Calculated properties

Compound; Space group; Case; Theory; Remark; Result
α-Ga2O3; R-3c; B on O's site; r²SCAN with HSE06 band edges; "an unsure finite-size correction; such peaks were too low in GaN"; emission peak energy for radiative electron capture in charge state +5 1.03 eV
h-BN; -; Clᵢ; r²SCAN+rVV10 with HSE06 band edges; "a lower state may be missing; such peaks were too low in GaN"; emission peak energy for radiative electron capture in charge state 0 2.68 eV
Al₇GaN₈; Cm, No. 8; Crᵢ, an ordered alloy; r²SCAN with HSE06 band edges; "a lower state may be missing; an unsure finite-size correction; such peaks were too low in GaN"; free-to-bound emission peak (radiative hole capture, initial q = +1) 2.15 eV
rhombohedral YOF; R3̄m, No. 166; In_{Y}; r²SCAN with HSE06 band edges; such peaks were too low in GaN; free-to-bound emission peak (radiative hole capture, initial q = -2) 3.51 eV
anatase TiO₂; -; Ptᵢ; r²SCAN with HSE06 band edges; "a lower state may be missing; an unsure finite-size correction; the carriers may be the host's own; a charge may not be stable; such peaks were too low in GaN"; emission peak energy for radiative electron capture in charge state +5 2.54 eV
2H-MoTe₂; -; Zr_{Mo}; r²SCAN+rVV10 with HSE06 band edges; such peaks were too low in GaN; free-to-bound emission peak (radiative hole capture, initial q = -2) 0.62 eV
α-Al₂O₃; R3̄c, No. 167; Co_{Al}; r²SCAN with HSE06 band edges; "such peaks were too low in GaN; this method missed its lab check on levels"; emission peak energy for radiative electron capture in charge state +1 5.62 eV
ZrHfO₄; P1̄, No. 2; Pb_{Hf}, an ordered alloy; r²SCAN with HSE06 band edges; such peaks were too low in GaN; free-to-bound emission peak (radiative hole capture, initial q = -2) 2.09 eV
AlAs; -; Mgᵢ; r²SCAN with HSE06 band edges; "a lower state may be missing; the guest may have taken a host atom's site; such peaks were too low in GaN"; free-to-bound emission peak (radiative hole capture, initial q = 0) 1.03 eV
zeta-Nb₂O₅; -; P_{Nb}; r²SCAN with HSE06 band edges; such peaks were too low in GaN; free-to-bound emission peak (radiative hole capture, initial q = -2) 2.78 eV
ferroelectric orthorhombic ZrO₂; -; Si_{O}, on the 4a site with 3 Zr + 1 O neighbours at a mean 2.23 Å; r²SCAN with HSE06 band edges; such peaks were too low in GaN; free-to-bound emission peak (radiative hole capture, initial q = +2) 2.08 eV
B4C; Cm; Sb on C's site, on the 2a site with 6 B neighbours at a mean 1.74 Å; r²SCAN with HSE06 band edges; "such peaks were too low in GaN; this method missed its lab check on levels"; free-to-bound emission peak (radiative hole capture, initial q = -1) 2.18 eV
InP; -; Sb_{In}; r²SCAN+rVV10 with HSE06 band edges; such peaks were too low in GaN; free-to-bound emission peak (radiative hole capture, initial q = +1) 0.43 eV
3C-SiC; F4̄3m, No. 216; Cr_{Si}; r²SCAN with HSE06 band edges; "such peaks were too low in GaN; this method missed its lab check on levels"; emission peak energy for radiative electron capture in charge state +1 1.30 eV
YAG (Al₅Y₃O₁₂); Ia3̄d, No. 230; Siᵢ; r²SCAN with HSE06 band edges; "a lower state may be missing; an unsure finite-size correction; such peaks were too low in GaN"; free-to-bound emission peak (radiative hole capture, initial q = +2) 1.93 eV
2H-MoSe₂; P6₃/mmc, No. 194; Ruᵢ; r²SCAN+rVV10 with HSE06 band edges; "a lower state may be missing; such peaks were too low in GaN"; free-to-bound emission peak (radiative hole capture, initial q = -1) 0.73 eV
GaP; -; Crᵢ; r²SCAN with HSE06 band edges; "a lower state may be missing; such peaks were too low in GaN"; free-to-bound emission peak (radiative hole capture, initial q = 0) 1.71 eV
Si₂ON₂; Cmc2₁, No. 36; Pb_{Si}; r²SCAN with HSE06 band edges; such peaks were too low in GaN; free-to-bound emission peak (radiative hole capture, initial q = -2) 2.03 eV
rhombohedral AlF₃; -; N_{F}; r²SCAN with HSE06 band edges; such peaks were too low in GaN; free-to-bound emission peak (radiative hole capture, initial q = -1) 5.21 eV
2H-WS₂; -; Ca_{W}; r²SCAN+rVV10 with HSE06 band edges; such peaks were too low in GaN; free-to-bound emission peak (radiative hole capture, initial q = -2) 0.78 eV
rutile SnO₂; -; Ba_{Sn}; r²SCAN with HSE06 band edges; such peaks were too low in GaN; emission peak energy for radiative electron capture in charge state 0 1.30 eV
zinc-blende BP; -; Nᵢ; r²SCAN with HSE06 band edges; "a lower state may be missing; such peaks were too low in GaN"; free-to-bound emission peak (radiative hole capture, initial q = -1) 0.85 eV
bixbyite In₂O₃; -; Ir_{In}, on the 8a site with 6 O neighbours at a mean 2.18 Å; r²SCAN with HSE06 band edges; "a lower state may be missing; such peaks were too low in GaN"; free-to-bound emission peak (radiative hole capture, initial q = +1) 0.79 eV
alpha-Si₃N₄; -; Sb_{Si}, on the 6c site with 4 N neighbours at a mean 1.74 Å; r²SCAN with HSE06 band edges; "such peaks were too low in GaN; this method missed its lab check on levels"; emission peak energy for radiative electron capture in charge state 0 1.39 eV
Dy2O3; Ia-3; Ga on Dy's site, on the 8a site with 6 O neighbours at a mean 2.28 Å; r²SCAN with HSE06 band edges; such peaks were too low in GaN; free-to-bound emission peak (radiative hole capture, initial q = -2) 2.82 eV
ZnTe; -; Si_{Te}; r²SCAN+rVV10 with HSE06 band edges; such peaks were too low in GaN; emission peak energy for radiative electron capture in charge state -1 0.95 eV
CaF₂; Fm3̄m, No. 225; In_{Ca}; r²SCAN with HSE06 band edges; "such peaks were too low in GaN; this method missed its lab check on levels"; free-to-bound emission peak (radiative hole capture, initial q = -1) 4.07 eV
MgAl2O4 spinel; Fd-3m; Mo on Mg's site; r²SCAN with HSE06 band edges; such peaks were too low in GaN; free-to-bound emission peak (radiative hole capture, initial q = +1) 2.81 eV
rhombohedral MoS₂; -; C_{S}, on the 3a site with 3 Mo neighbours at a mean 2.40 Å; r²SCAN+rVV10 with HSE06 band edges; such peaks were too low in GaN; emission peak energy for radiative electron capture in charge state 0 0.57 eV
GaAs; -; Au_{Ga}; r²SCAN with HSE06 band edges; such peaks were too low in GaN; free-to-bound emission peak (radiative hole capture, initial q = -2) 0.79 eV
α-quartz SiO₂; -; P_{O}; r²SCAN with HSE06 band edges; "such peaks were too low in GaN; this method missed its lab check on levels"; free-to-bound emission peak (radiative hole capture, initial q = -1) 4.00 eV
cubic BAs; F4̄3m, No. 216; F_{As}; r²SCAN with HSE06 band edges; such peaks were too low in GaN; free-to-bound emission peak (radiative hole capture, initial q = -1) 1.05 eV